We ran r²SCAN on an orthorhombic ordered Sn0.25Ge0.75O2(001) slab (Immm, #71) and found that its E_surf is 1.11 J/m2. When tetragonal Ga2GeTe (I-42d, #122) is calculated with HSE, the valence-band Nv*K* at the HSE06 level is 0.8, the smallest principal hole effective mass (HSE06) is 0.29 m_e, the maximum effective mass of holes over all directions with the HSE06 hybrid functional is 0.37 m_e, the smallest HSE06-calculated vertical energy distance from the hole band to the next band near the VB edge is 0.07 eV, the assured Nv*K* for holes (HSE06) is 0.8 and the assured HSE06 hole DOS effective mass is 0.28 m_e. When tetragonal Sr16Rh8Ta7SbO48 (I4/m, #87) is calculated with r²SCAN, without spin-orbit coupling, averaged at 300 K, over all directions, the ⟨mh*⟩ is 2.46 m_e. When ZrSi2O6 (C2/c) is calculated with HSE, the formation energy is -3.12 eV/atom. When monoclinic Y2O2(SeO3) (P2_1/c, #14) is calculated with r²SCAN, the K0 is 69 GPa. We ran r²SCAN on orthorhombic HfZr2 (Cmcm, #63) and found that its mass density is 8.65 g/cm3, its energy relative to competing phases is 42 meV atom⁻¹, its E_coh is 5.90 eV/atom and its density of states at the Fermi level is 0.71 per eV per atom. When the (100) surface of YNiSn (Pnma) (no spin) is calculated with r²SCAN, the electron work function is 2.61 eV. When Heusler PrAu2In is calculated with GGA-PBEsol, the K0 is 97 GPa. When Cs4MnF6 (R-3c) is calculated with r²SCAN+U, the modulus of rigidity is 12 GPa and the Young modulus is 32 GPa. When a wolframite-type MgMoO4(11-1) slab (P2/c, #13) is calculated with r²SCAN+U, the E_surf is 0.76 J/m2. When triclinic Cu6Zn3As4S12 (P1, #1) is calculated with r²SCAN, the calculated E_gap is 0.97 eV. When the (101) surface of Sr3In2O6 (I4/mmm) is calculated with r²SCAN (remark: the crystal distorts in a learned potential), the electron affinity at the semilocal level is 2.99 eV and the depth of the valence band maximum below the vacuum level in semilocal DFT is 4.47 eV. Experimentally, SrTiO3 (Pm-3m) has a formation enthalpy of -1672.4 kJ/mol (298 K). We ran r²SCAN on cubic SrTiO3 (Pm-3m) (no spin) and found that its formation energy is -3.45 eV/atom. When monoclinic CaAl2O4 (P2_1/m, #11) is calculated with DD-RSH-CAM, the calculated E_gap is 8.80 eV. We ran r²SCAN on a D019 Mn3Ge(0001) slab and found that its ΔE_ads of undissociated H2O at the r²SCAN level is -0.36 eV. When rhombohedral Li4Hf3S8 (R-3m, #166) is calculated with r²SCAN+rVV10, the formation energy is -1.73 eV/atom. We ran r²SCAN on TaRh7 (P4/mmm) (remark: the magnetic order is undecided) and found that its maximum local magnetic moment is 0.43 μ_B, its saturation magnetization is 0.10 T, its absolute value of the spin polarization at EF is 2 % and its energy by which FM order is favored over the best competing order is -2.4 meV per magnetic atom. We ran r²SCAN+D4 on rhombohedral Bi2Ge3Se6 (R3m, #160) and found that its magnetization M is 0.00 μB per atom. When LuCrO4 (I41/amd) is calculated with r²SCANh, the formation energy is -2.74 eV/atom. We ran r²SCAN on hexagonal Li5Ni9P7 (P-6, #174) and found that its K0 is 136 GPa. We ran GGA-PBEsol on SmGa2 (P6/mmm) and found that its K0 is 81 GPa. We ran r²SCAN on the (101) surface of CaPd5Ge2 (I4/mmm) (slab: large) and found that its DFT-r2SCAN adsorption energy of atomic sulfur is -1.614 eV. When tetragonal Zr2Ag3 (P4/nmm, #129) is calculated with r²SCAN+rVV10, the K0 is 124 GPa. We ran r²SCAN+rVV10 on LaBiOS2 (P21/m) and found that its magnetization M is 0.00 μB per atom.